Simulation summary

With PBE, we obtain for cubic NaVF6 [Fm-3m] a shear modulus G of 8.7 GPa and a Young's modulus E of 23 GPa. With r2SCAN+U, we obtain for monoclinic MnFeO3(OH) [Pc] a shear modulus G of 108 GPa and a Young's modulus E of 272 GPa. With r²SCAN, we obtain for orthorhombic LaF3 [Pnma] a shear modulus G of 43 GPa and a Young's modulus E of 112 GPa. In the lab, LaF3 (P-3c1) shows a shear modulus of 46 GPa and a Young's modulus of 120 GPa. With PBE, we obtain for orthorhombic ScRuB4 [Cmmm] a shear modulus G of 173 GPa and a Young's modulus E of 417 GPa. With r²SCAN, we obtain for CeCo3B2 [P6/mmm] (no spin) a shear modulus G of 124 GPa and a Young's modulus E of 314 GPa. Calculations on B2 HfCo [Pm-3m] (no spin) with r²SCAN yield a shear modulus G of 50.5 GPa and a Young's modulus E of 138 GPa. With PBE, we obtain for tetragonal SmRu2SiP [I4mm] a shear modulus G of 98 GPa and a Young's modulus E of 243 GPa. Calculations on LaB3O6 [C2/c] with r2SCAN+rVV10 yield a shear modulus G of 58 GPa and a Young's modulus E of 152 GPa. With r2SCAN+rVV10, we obtain for tetragonal SrPdF4 [I4/mcm] a shear modulus G of 24 GPa and a Young's modulus E of 65 GPa. With r²SCAN, we obtain for tetragonal CsNaSe [P4/nmm] a shear modulus G of 9.8 GPa and a Young's modulus E of 25 GPa. Calculations on half-Heusler LiCdP [F-43m] with r2SCAN+rVV10 yield a shear modulus G of 41 GPa and a Young's modulus E of 100 GPa. With r2SCAN+rVV10, we obtain for monoclinic NaNi2AlO6 [Cm] (non-spin-polarized) a shear modulus G of 57.3 GPa and a Young's modulus E of 143 GPa. Calculations on tetragonal Ni2In5Sn [P-4m2] with r²SCAN yield a shear modulus G of 25 GPa and a Young's modulus E of 66 GPa. Calculations on tetragonal ScNi2Si2 [I4/mmm] with r²SCAN yield a shear modulus G of 68 GPa and a Young's modulus E of 178 GPa. With r²SCAN, we obtain for hexagonal MoReN [P6_3mc] a shear modulus G of 208 GPa and a Young's modulus E of 527 GPa. Calculations on rhombohedral Gd3Ir7B2 [R-3m] with r²SCAN yield a shear modulus G of 84 GPa and a Young's modulus E of 225 GPa.